DFT results

harmonic transition-state theory on RPBE//rev-vdW-DF2 run on reaction CH3OH* → CH3* + OH* on Ru(10-15) precovered with 1.2 chd per nm², 1.69 nm² cell, chd: 1,3-cyclohexadiene finished: 200 °C forward rate constant, log10(k/s⁻¹) = -1.4, 300 °C forward rate constant, log10(k/s⁻¹) = 1.3, 400 °C forward rate constant, log10(k/s⁻¹) = 3.1, log10(k_rev/s⁻¹) at 300 °C, per site at unit coverages = -9.4, log10 of the reactive sticking coefficient at 300 °C, neglecting site blocking by the layer = -14.2
HSE06 run on V_O near the HfO2/GaAs(001) interface (Ga-terminated GaAs), 0.4 Å into the amorphous HfO2 from interface 2, the lower cation-terminated (001) face of GaAs against HfO2, at a site bonded to 2 Ga + 1 Hf (remark: one site in one model; shallow levels aren't counted; a lower structure may be missing) finished: stable defect charge at EF − EV = 0, with EV that of GaAs = 2 e, q (EF at GaAs CBM) = 0.00 e
PBEsol on HSE06 geometries run on α-quartz SiO2 in P3221, Hf incorporated on the Si sublattice next to Sn incorporated on the Si sublattice (HfSi–SnSi), charge +1, spin 1/2, about C1 symmetry, nucleus: Si with 4 O at 1.61 to 1.62 Å, 4.74 Å from the atom with the most spin finished: local spin population from Voronoi analysis = 0.000 electrons
HSE06 run on c-Si, Bi on a lattice site next to C on a lattice site (BiSi–CSi), charge 0, spin 1/2, about C3v symmetry, nucleus: Si with 3 Si at 2.33 to 2.34 Å and 1 Bi at 2.65 Å, 4.42 Å from the atom with the most spin, mean of 3 alike (remark: the isotropic part lacks core polarization) finished: Fermi-contact hyperfine coupling a for silicon-29 = -23.1 MHz, ²⁹Si anisotropic hyperfine parameter b (with A∥ = a + 2b) = -8.47 MHz
r²SCAN run on amorphous Ga-Zn oxide (Ga:Zn = 1:5), Ga atom (bonded to 4 O; 2.53 Å from the defect) at interstitial H (charge -1; as a hydroxyl; nearest metals Ga at 2.2 Å, Ga at 2.5 Å, Zn at 2.6 Å, Zn at 2.6 Å and Zn at 2.9 Å) (remark: such values missed their lab check; a learned potential made the glass; it may ionize in a larger cell; metals trap two of the electrons, and in HSE06 such forms are almost never as stable as charge +1) finished: ⁷¹Ga QCC (C_Q) = -18.4 MHz, electric field gradient asymmetry parameter = 0.35
r²SCAN run on amorphous In-Ga-Zn oxide (In:Ga:Zn = 3:1:1), In atom (bonded to 5 O; 3.61 Å from the defect) at an O vacancy with one H 2.9 Å away (charge -1; as H on metal; the missing O was bonded to 2 In, 1 Ga and 1 Zn; the metals nearest to the vacant site are In at 1.4 Å, Ga at 1.7 Å, In at 2.5 Å, Zn at 2.5 Å and In at 3.6 Å) (remark: not checked against measurements; a learned potential made the glass; metals trap two of the electrons, and in HSE06 such forms are almost never as stable as charge +1; without the cell's charged background, about 0.2 eV higher per unit of positive charge; with the core hole its sign may differ) finished: In 1s XPS binding energy shift (initial-state approximation) referenced to the mean of all In sites in the defect-free film = -0.09 eV, change in the atom's initial-state In 1s binding energy on introducing the defect = 0.00 eV
PBEsol on HSE06 geometries run on alpha-Ge, H at an interstitial site (H_i), at the measured lattice, charge 0, spin 1/2, about D3d symmetry, nucleus: Ge with 4 Ge at 2.44 to 2.45 Å, 7.66 Å from the atom with the most spin, mean of 6 alike (remark: this charge is never the stable one; probably depends on the cell's size) finished: local spin population from Voronoi analysis = 0.006 electrons
HSE06 on r2SCAN+rVV10 geometries run on α-In2Se3-type monolayer of Al2S2Se (S-Al-Se-Al-S from the bottom), relaxed from a polar start, tetrahedral metal below and octahedral metal above (remark: not checked against measurements; another form is lower than the polar one) finished: theoretical bandgap = 2.2 eV
r2SCAN on r2SCAN+rVV10 geometries run on uncovered, distorted (100) face of TaN in its cubic phase, C atom (bonded to 3 H and C; one of 4 alike) of intact adsorbed Si(OEt)4, adsorption density 0.65 nm⁻² (remark: the thin slab distorts; the surface is metastable, as it has a lower form) finished: atoms-in-molecules (AIM) charge on C in the ground state = 0.02 e, full span of initial-state C 1s XPS shifts within the set of like atoms (highest − lowest) = 0.26 eV
RPBE//rev-vdW-DF2 run on Al(C2H5)2I(ads) → Al(C2H5)I(ads) + C2H5(ads) on Al/Cu-terminated θ CuAl2(101) (remark: a bond is so stretched that an adsorbate may be little more than its pieces; the barrier may be far too high, as the path may not begin at the reactant's lowest pose; no saddle was found on the path) finished: barrier along the proposed path, relative to the adsorbed reactant = 0.44 eV
LAK on r2SCAN geometries run on InGaZnO4 in the amorphous phase, Zn atom (bonded to 4 O; 3.92 Å from the defect) at an O vacancy with one H 2.3 Å away (charge +1; as H on metal; the missing O was bonded to 1 In, 1 Ga and 2 Zn; the metals nearest to the vacant site are Ga at 2.0 Å, Zn at 2.2 Å, Zn at 2.4 Å, In at 3.0 Å and Ga at 3.1 Å) (remark: such values missed their lab check; a learned potential made the glass) finished: electric quadrupole interaction constant C_Q(⁶⁷Zn) = 28.4 MHz
r2SCAN+rVV10 run on β-Si3N4(10-10) with 4.5 NH2 and 4.5 NH per nm², after adsorbing 1.5 HF per nm², 1.32 nm^2 surface supercell finished: mean Bader charge of added F bonded to 1 Si = -0.89 e, mean F-Si bond length for added F bonded to 1 Si = 1.618 Å